Computed values

We ran DD-PBE0 on HSE06 geometries on a C dopant on an O site adjacent to a Hf dopant on a Zr site in monoclinic zirconium dioxide (space group P2<sub>1</sub>/c) (charge -1, spin 1/2, on the O site with 4 Zr at a mean 2.21 Å, about C1 symmetry, nucleus: Zr with 6 O at 2.05 to 2.31 Å and 1 C at 2.27 Å, 2.27 Å from the atom with the most spin) (remark: this charge is never the stable one) and found that its C<sub>Q</sub>(⁹¹Zr) is -22.2 MHz and its Voronoi atomic spin population ρ is 0.093 electrons.
We ran r²SCAN on HSE06 geometries on an Al dopant on a Si site adjacent to an Al dopant on a Si site in ZrSiO<sub>4</sub> (zirconium silicate) (space group I4<sub>1</sub>/amd) (charge -1, spin 1/2, about Cs symmetry, nucleus: Zr with 8 O at 2.11 to 2.34 Å, 2.34 Å from the atom with the most spin) (remark: this charge is never the stable one) and found that its C<sub>Q</sub>(⁹¹Zr) is -17.7 MHz and its Voronoi atomic spin population ρ is -0.010 electrons.
We ran r²SCAN on HSE06 geometries on a C dopant on an O site adjacent to a W dopant on a Hf site in HfZrO<sub>4</sub> (HZO) (space group Pc) (polar orthorhombic phase, Hf and Zr in alternate (001) planes, charge -1, spin 1/2, on the O site with 1 Hf and 2 Zr at a mean 2.11 Å, about C1 symmetry, nucleus: Zr with 7 O at 2.04 to 2.24 Å, 3.41 Å from the atom with the most spin) (remark: not checked against measurements) and found that its C<sub>Q</sub>(⁹¹Zr) is -19.4 MHz.